Calculated properties

1. tetragonal strontium hafnium oxide (I4/mcm): r2SCAN meta-GGA a-axis length 5.733 Å, c 8.267 Å, density ρ 7.678 g/cm^3, avg. NN distance rNN 2.179 Å, minimum Hf–neighbor distance d_min 2.067 Å [expt.: SrHfO3 (orthorhombic perovskite, Pnma): density 7.6 g/cm³]
2. Cu3Cl2Br (Immm): RPBE (remark: doubtful: the gap is so narrow that the bands may be crossed or inverted) computed band gap 0.0 eV